DFT results

Within DFT-PBEsol, Al2AsP (space group R3m) (1 + 1 superlattice) is found to have a static k value of 11. Within DFT-PBEsol, marcasite-type OsAs2 (remark: doubtful) is found to have a static k value of 33. α-GaN was studied in DFT-PBEsol, where its static k value equals 10. As measured, it has a static permittivity of 8.9 (wurtzite, 298 K). w-AlN was studied in DFT-PBEsol, where its static k value equals 9. As measured, it has a static permittivity of 9.14 (wurtzite, average).